1. SrIr4Ge2 in No. 136: r2SCAN, harmonic r2SCAN rms vibrational amplitude of Ge per Cartesian direction at 298 K 0.0656 Å
2. Sr2Ge in No. 225, element: Ge: r2SCAN, harmonic r2SCAN rms vibrational amplitude of Ge per Cartesian direction at 298 K 0.1074 Å